Computed values

We ran r2SCAN meta-GGA on ZnSb2SeSCl2 in Cm and found that its effective mass of electrons is 0.33 mₑ.
We ran TASK on cinnabar (mercury sulfide) in No. 154 and found that its effective mass of electrons is 0.46 mₑ. Experimentally, HgS (sphalerite, F-43m) has an electron mass of 0.045 m_e.
When BaScCuS3 in Cmcm is calculated with DFT (PBEsol), the effective mass of electrons is 0.71 mₑ.
We ran PBEsol+D3(BJ) on BTe3O3F15 in No. 176 (ε_biax = -3% in the (0001) plane) and found that its effective mass of electrons is 1.48 mₑ.
We ran r2SCAN+rVV10 on ordered SnTe0.125S0.875 in No. 8 and found that its effective mass of electrons is 0.31 mₑ.
We ran rev-vdW-DF2 on gold(III) chloride in No. 14 (ε_biax = -0.5% in the (001) plane) and found that its effective mass of electrons is 1.76 mₑ.
When cadmium hafnate in No. 148 is calculated with DFT (PBEsol), the effective mass of electrons is 0.40 mₑ.
When SnSi4O9 in No. 5 (P = 6 GPa) is calculated with r2SCAN+rVV10 (remark: doubtful), the effective mass of electrons is 1.37 mₑ.
When Pb3Cd2Se5 in No. 166 (under uniaxial strain of +1% in the [11-20] direction) is calculated with DFT (PBEsol) (remark: doubtful: the gap is so narrow that the bands may be inverted), the effective mass of electrons is 0.17 mₑ.
We ran WC on B3 beryllium telluride (+2.4% strain along [110], no Poisson relaxation) and found that its effective mass of electrons is 0.36 mₑ.
We ran r2SCAN meta-GGA on Ba2SrTi3O9 in Cm (+4.5% shear strain between [001] and [100]) and found that its effective mass of electrons is 0.93 mₑ.
We ran mBEEF on BeCN2 in I-42d and found that its effective mass of electrons is 0.92 mₑ.
When Cs2NaCoC6N6 in No. 225 (ε_biax = +1.2% in the (001) plane) is calculated with r2SCAN meta-GGA (remark: doubtful), the effective mass of electrons is 6.62 mₑ.
When BaBi2Ga2O7 in No. 155 is calculated with r2SCAN meta-GGA, the effective mass of electrons is 0.91 mₑ.
When W2CrSe4Te2 in No. 156 is calculated with DFT-LDA, the effective mass of electrons is 1.61 mₑ.
We ran N12 on Sc2In3YN6 in P3m1 and found that its effective mass of electrons is 0.52 mₑ.